DFT results

MoSiC<sub>2</sub> in P-4m2, no. 115 (under 5 GPa) was studied in DFT (PBEsol), where its electronic density of states near the Fermi level (within about 0.2 eV) equals 0.669 states/eV per atom and its Fermi-surface average of v<sub>F</sub> equals 3.942 10⁵ m/s.
LiAl<sub>2</sub> in Fm-3m, no. 225 was studied in HSE06 hybrid DFT, where its electronic density of states near the Fermi level (within about 0.2 eV) equals 0.307 states/eV per atom and its Fermi-surface average of v<sub>F</sub> equals 13.37 10⁵ m/s.